{"formula": "gaseous GeH2MeCl", "case": "name: chloro(methyl)germane", "xc": "ωB97X-D3(BJ)", "H–Ge–H angle [degrees]": 111}